DFT results

clean copper (100) surface, reaction HfCp(NMe2)3 → C11H22HfN3* + H* (by C-H scission; HfCp(NMe2)3 = (cyclopentadienyl)tris(dimethylamido)hafnium), surface cell area 1.01 nm², p = 10 Pa; transition-state theory on optB88-vdW//r2SCAN+rVV10 (remark: r2SCAN+rVV10 missed its lab check on sticking probabilities; assumes that the H is carried off; crowded by its periodic images; the adsorbed molecule has a nearly broken bond); base-10 logarithm of the per-site net rate in s⁻¹ at 150 °C, assuming no competing reactions -3.7; base-10 logarithm of the per-site net rate in s⁻¹ at 250 °C, assuming no competing reactions -3.4; base-10 logarithm of the per-site net rate in s⁻¹ at 350 °C, assuming no competing reactions -3.6; base-10 logarithm of the per-site net rate in s⁻¹ at 450 °C, assuming no competing reactions -3.8